In2Ga5P6Sb (R3m), +1.5% biaxial strain in the (0001) plane by PET-OMAD-S (machine-learned potential) -> strain energy Es 4.363 meV/atom, mean in-plane normal stress in the tension-positive convention 2.030 GPa
PbSbSe2I (C2/m), 3 GPa by hybrid DFT (HSE06) -> calculated Eg 1.26 eV
Mo3NbHf2 (R-3m) by r2SCAN+SOC -> DOS within ~0.2 eV of EF 0.561 states/eV per atom
ZrCu4S4 (I-42m) by SevenNet-0 (machine-learned potential) -> C44 26.11 GPa, isotropic Poisson ratio (VRH) 0.351, isotropic aggregate VP 4.927 km/s, polycrystalline transverse sound velocity 2.359 km/s, Debye temperature from elastic wave velocities 296.4 K
InSb (Pmna) by N12 -> DOS within ~0.4 eV of EF 0.501 states/eV per atom
InCo3Mn2 (P-3m1) by SOGGA -> volume per atom 12.1 Å³/atom
Pb3BeS4 (P-43m) by vdW-DF2 (remark: without LO-TO splitting) -> ω_max(Γ) 283 cm^-1
NbGe2 (I4/mmm) by vdW-DF2 -> DOS within ~0.2 eV of EF 0.383 states/eV per atom, Fermi-surface average of vF 6.008 10⁵ m/s